First-principles data

Compound; Space group; Theory; DOS(E_F) (with SOC) [per eV per atom]
Fe5Ga3Sn2; Cmcm, orthorhombic; DFT (r2SCAN); 0.48